Task: estimate the r²SCAN result for B12Li5Si2 (C2).
Answer: absorption length at 30.4 nm (TDDFT) 93.4 nm, absorption length at 58.4 nm (TDDFT) 18.2 nm, TDDFT reflectance at 30.4 nm 0.36 % and TDDFT reflectance at 58.4 nm 11.0 %

Q: What does MPB, on r²SCAN+rVV10 with the gap of HSE06 give for W4B4Se11S (P-3m1)?
A: The minimum pitch between two waveguides at 1550 nm is 1015 nm.

Q: What does a thermal average over PBEsol's bands (fitted to HSE06's) give for GaLi2PrS4 (I-42m) (carriers: electrons)?
A: The electron conductivity mass m*_c from the HSE06 band structure is 0.992 m_0.

Q: What does r²SCAN+rVV10 give for AsCd2I (Pna21)?
A: The modulus of rigidity is 9 GPa and the tensile modulus is 25 GPa.

Q: What does a fit to the RPA's screening (on r²SCAN's bands) give for corundum-type O3Rh2?
A: The screening parameter is 1.50 Å⁻¹.

Task: estimate the r²SCAN result for BaO3Sb(0001) surface (R-3).
Answer: ionization potential (IP) 3.72 eV

Task: estimate the r²SCAN result for Si3Y4(332) surface (I-43d).
Answer: E_surf 1.41 J/m^2

Task: estimate the optB86b-vdW result for Hf2Ru3Sb2 (R3m).
Answer: formation energy -0.56 eV atom⁻¹